First-principles data

## orthorhombic LaTaO₄
DFT (r2SCAN) results
magnetic moment: 0.0 μ_B/atom

## RbPt4Pb (space group Cmmm)
DFT (LDA) results
magnetic moment: 0.0 μ_B/atom

## tetragonal CuTiF₆ (space group P4/mmm)
r²SCAN+U results
magnetic moment: 0.0 μ_B/atom

## tetragonal MgVF₄ (space group I4₁md)
r²SCAN+U results
magnetic moment: 0.0 μ_B/atom

## YBO3 (space group Cm)
DFT (r2SCAN) results
magnetic moment: 0.0 μ_B/atom

## tetragonal LaPd₂As₂ (space group P4/nmm)
DFT (r2SCAN) results
magnetic moment: 0.0 μ_B/atom

## hexagonal YAu₂ (space group P6/mmm)
DFT (PBE) results
magnetic moment: 0.0 μ_B/atom

## orthorhombic PbAl₂O₄ (space group Ama2)
r²SCAN+rVV10 results
magnetic moment: 0.0 μ_B/atom

## monoclinic Eu₂SiS₄ (space group P2₁)
r²SCAN+rVV10 results
magnetic moment: 2.0 μ_B/atom

## monoclinic C₃H₆PN (space group P2₁/m)
r²SCAN+D4 results
magnetic moment: 0.0 μ_B/atom

## tetragonal Li₂V₄O₉ (space group P4/n)
r²SCAN+U+rVV10 results
magnetic moment: 0.0 μ_B/atom

## rhombohedral KCu₃PdO₆ (space group R3̄m)
DFT (r2SCAN) results
remark: the magnetic order is undecided
magnetic moment: 0.2 μ_B/atom

## tetragonal EuRh₂H₄ (space group I4₁/a)
DFT (r2SCAN) results
magnetic moment: 1.0 μ_B/atom

## tetragonal Li₃VO₄ (space group I4̄2m)
DFT (PBEsol) results
magnetic moment: 0.0 μ_B/atom

## CsRuP (space group P4/nmm)
r²SCAN+rVV10 results
magnetic moment: 0.0 μ_B/atom

## hexagonal KCr₂SbO₆ (space group P6₃/mcm)
DFT (r2SCAN) results
magnetic moment: 0.0 μ_B/atom

## monoclinic TiH (space group C2/m)
DFT (r2SCAN) results
magnetic moment: 0.0 μ_B/atom

## tetragonal Mn₄NiSiP₄ (space group I4̄2m)
DFT (r2SCAN) results
magnetic moment: 0.0 μ_B/atom

## BiCoO3 (space group R-3)
r²SCAN+rVV10 results
magnetic moment: 0.0 μ_B/atom

## CrSnF6 (space group P-1)
DFT (r2SCAN) results
magnetic moment: 0.5 μ_B/atom

## hexagonal Cs₂Fe₂O₃Se (space group P6̄m2)
DFT (r2SCAN) results
magnetic moment: 0.0 μ_B/atom

## orthorhombic CsCuF₅ (space group Cmc2₁)
DFT (r2SCAN) results
magnetic moment: 0.1 μ_B/atom

## tetragonal Mn₆GaAlC₂ (space group P4/mmm)
DFT (r2SCAN) results
magnetic moment: 0.0 μ_B/atom

## tetragonal Cd₃As₂ (space group I4̄2d)
r²SCAN+rVV10 results
magnetic moment: 0.0 μ_B/atom